Computed values

[harmonic transition-state theory on rev-vdW-DF2] dissociation of adsorbed SiHN(CH3)2 into SiN(CH3)2* and H* on Si-terminated NbSi2(10-12) (remark: this method missed its lab check on barriers): log10 of the backward rate constant in s⁻¹ (300 °C, per site at unit coverages) = 9.0
[harmonic transition-state theory on optB88-vdW//rev-vdW-DF2] the reaction Al(C2H5)3F* + TiF3* → Al(C2H5)2F* + Ti(C2H5)F3* on Al-terminated γ-TiAl(110) (remark: the same calculation in rev-vdW-DF2 missed its lab check on barriers): log10 of the backward rate constant in s⁻¹ (300 °C, per site at unit coverages) = 1.5